First-principles data

Formula, Symmetry, Case, Method, Remark, Result
the asymmetric 60° grain boundary (3 1 -12)/(0 0 1) in D023 Al3Zr, -, -, r2SCAN, -, r_max of the interstitial voids (to the nearest nucleus) 2.32 Å
Co, Fm-3m, "B trapped at a vacancy, ferromagnetic, B next to 12 Co", r2SCAN on rescaled RPBE geometries, not checked against measurements; this functional tends to overestimate metals' moments, "binding energy Eb between the vacancy and the B interstitial (zero-point vibrations omitted, positive if binding is favourable) 1.59 eV; energy released on trapping interstitial boron at the vacancy (positive if exothermic, with RPBE zero-point correction) 1.69 eV"
InGaZnO4, P2/m, "W on In's site next to a vacancy of In, Ga and Zn ordered in rows, charge +2, spin 1, on the In site with 6 O at a mean 2.19 Å and the In site with 6 O at a mean 2.19 Å, about C2 symmetry, nucleus: Ga with 5 O at 1.87 to 2.21 Å, 3.83 Å from the atom with the most spin, mean of 2 alike", r2SCAN on HSE06 geometries, -, ⁶⁹Ga quadrupolar coupling constant CQ 10.3 MHz; Voronoi spin population of the atom -0.001 electrons
diffusion of the Ni self-interstitial along the Σ7 (321)[-111] symmetric tilt grain boundary in CsCl-type NiAl, -, -, r2SCAN, not checked against measurements; may depend on the cell's width, "migration barrier Em, [1-45] direction 1.50 eV; lowest-direction migration energy relative to bulk 0.33 eV; migration barrier in the easiest direction minus the bulk's, plus the segregation energy -3.00 eV"